DFT results

According to DFT-HSE06, Rh6CoNiAl8 (I4/mmm) (remark: doubtful: it includes the strain energy of another functional's geometry) has a mixing enthalpy with respect to P4/mmm Rh3CoAl4 and P4/mmm Rh3NiAl4 of 28.05 meV/atom.